First-principles data

DFT (r2SCAN) run on Cr3MnPt12 (P4/mmm) finished: bulk modulus = 234 GPa
DFT (r2SCAN) run on Ti2Cr2C3 (C2/m) finished: bulk modulus = 197 GPa
DFT (r2SCAN) run on FeRh4ZnIn2 (P4/mmm) finished: bulk modulus = 188 GPa
r2SCAN+U run on Ce2Ge3O9 (P-1) finished: bulk modulus = 149 GPa
DFT (r2SCAN) run on Zr2TiAgC (P4/mmm) finished: bulk modulus = 149 GPa
r2SCAN+rVV10 run on Ca2LaMgN (P4/mmm) finished: bulk modulus = 48 GPa
DFT (r2SCAN) run on Ca2PtSn3 (Cm) finished: bulk modulus = 61 GPa
DFT (r2SCAN) run on Y9In3N2 (P-3m1) finished: bulk modulus = 72 GPa
DFT (r2SCAN) run on Zr4ZnAl (I422) finished: bulk modulus = 104 GPa
DFT (r2SCAN) run on Ta6NiRu (Pm-3) finished: bulk modulus = 229 GPa
DFT (r2SCAN) run on beta-Sr2SiO4 (P21/c) finished: bulk modulus = 92 GPa
DFT (r2SCAN) run on Pt6CuSn (P4/mmm) finished: bulk modulus = 232 GPa